1. CsHg₂ [Imma, orthorhombic]: r²SCAN+SOC (remark: doubtful: it includes the strain energy of another functional's geometry) formation energy from the elements -0.31 eV atom⁻¹
2. Ba₃GeS₄O [R3m, rhombohedral]: HSE06 hybrid DFT (remark: doubtful: it includes the strain energy of another functional's geometry) alloy formation enthalpy from the P4̄3m parent compounds Ba₃GeO₅ and Ba₃GeS₅ -4.340 meV per atom
3. CaPtAs [P-6m2]: rSCAN formation energy from the elements -1.11 eV atom⁻¹
4. ScGa₅N₆ [P3m1, trigonal]: HSE06 hybrid DFT calculated lowest direct bandgap 3.306 eV, harmonic average of the effective mass of holes over crystal directions 0.731 m₀
5. Cd₂Sn₂AsSb₃ [C2, monoclinic]: DFT-LDA atomic volume 31.6 Å3/atom
6. La₄Sc [R3̄m, rhombohedral], under an applied pressure of 2 GPa: r2SCAN meta-GGA lowest optical phonon frequency at Γ (imaginary shown as negative) 21.58 cm^-1
7. Sc2Se3 [Immm], +1% uniaxial strain along [010], other dimensions held: HSE06 hybrid DFT calculated lowest direct bandgap 2.220 eV [measured: unstrained Sc2Se3 (Fddd): band gap = 2.13 eV]
8. Lu₃TaO₇ [C222₁, orthorhombic], same cell size and shape as La₃TaO₇: DFT (PBEsol) lowest optical phonon frequency at Γ (imaginary shown as negative) -84.89 cm^-1
9. AlNbO₄ [Cmmm, orthorhombic], +2% (100) biaxial strain: DFT (PBEsol) calculated E_g 1.56 eV
10. CuAu-ordered InCuS2 [P-4m2], on the lattice of YCuS2: r2SCAN meta-GGA calculated E_g 0.00 eV [measured: unstrained InCuS2 (chalcopyrite, I-42d): band gap = 1.53 eV]
11. La₂Si₂Te [R3̄m, rhombohedral], same cell size and shape as La₂Ge₂Te: DFT (PBEsol) DOS near E_F (about ±0.2 eV) 0.407 states/eV per atom, direction-averaged ω_p 3.716 eV, unscreened plasma energy in the basal plane 4.445 eV, c-axis Drude plasma frequency 1.386 eV, ρ_0λ averaged over transport directions 21.03 10⁻¹⁶ Ω m², ab-plane ρ × λ 15.01 10⁻¹⁶ Ω m²
12. NbNi₄Al₅ [P4/mmm, tetragonal]: r2SCAN meta-GGA phonon-limited basal-plane resistivity at 300 K 10.79 micro-ohm cm, e-ph resistivity at 300 K (I ∥ c) 15.74 micro-ohm cm, total EPC strength λ 0.242, mean free path l_e of conduction electrons at 300 K 12.27 nm
13. Ca₂PbCl₆ [C2/m, monoclinic], same cell size and shape as Ca₂PbBr₆: r²SCAN+rVV10 (remark: without LO-TO splitting) highest optical phonon frequency at Γ 252 cm^-1
14. Sc₃PdGa₅ [P6̄2m, hexagonal]: PET-OMat-S (machine-learned potential) atomic volume 17.8 Å3/atom
15. TaAu [Cmcm, orthorhombic]: HSE06 hybrid DFT polycrystalline transverse sound velocity 1.690 km/s, Θ_D (elastic) 219.2 K
16. RbKZn₂As₂ [P3̄m1, trigonal]: DFT (PBEsol) Θ_D (elastic) 266.8 K
17. Sn3PtS7Te [R3m]: HSE06 hybrid DFT calculated E_g 1.09 eV
18. Mg₂YLu₂In [P3m1, trigonal]: DFT (PBEsol) formation energy from the elements -0.23 eV atom⁻¹
19. Ba₂Zn₂OSe₂F₂ [I4/mmm, tetragonal]: DFT-LDA calculated lowest direct bandgap 1.746 eV
20. Ti₃Al₅ [Pmm2, orthorhombic], same cell size and shape as Cu₃Al₅: HSE06 hybrid DFT DOS near E_F (about ±0.2 eV) 0.621 states/eV per atom
21. NiCo₂In₃ [P4/mmm, tetragonal]: HSE06 hybrid DFT (remark: doubtful) atomic volume 16.4 Å3/atom
22. Mg₂Zn₃CdSe₂Te₄ [C2, monoclinic]: PET-OMat-S (machine-learned potential) atomic volume 29.9 Å3/atom
23. Ba₃In₄O₉ [R32, rhombohedral]: DFT (PBEsol) (remark: doubtful) harmonic average of the effective mass of holes over crystal directions 1.539 m₀
24. MgB₂C₂ [I4/mcm, tetragonal]: PBEsol+D3(BJ) atomic volume 8.8 Å3/atom